r2SCAN+rVV10 predicts that tetragonal MnBeZn2O4 (I-42m, #121) has a volume of 10.5 A^3/atom.
LDA gives HgZn3SeTe3 (Pmm2) a volume of 27.3 A^3/atom.
PBEsol predicts that tetragonal BeAl2SiN4 (I-42m, #121) has a volume of 9.4 A^3/atom.
SCAN+rVV10 predicts that double perovskite Ba2ScNbO6 (at 8 GPa) has a volume of 13.3 A^3/atom.
r2SCAN predicts that orthorhombic VMoN2 (Pnnm, #58) has a volume of 9.3 A^3/atom.
PBEsol gives monoclinic Al3SiCN3 (Pm, #6) a volume of 10.5 A^3/atom.
MACE-MPA-0+D3(BJ) (machine-learned potential) gives monoclinic Li2TeI3Br3 (Cm, #8) a volume of 31.2 A^3/atom.
PET-MAD-S 1.6 (machine-learned potential) predicts that trigonal InAl3Sb2P2 (P3m1, #156) (+1.5% uniaxial strain along [1-100]) has a volume of 26.3 A^3/atom.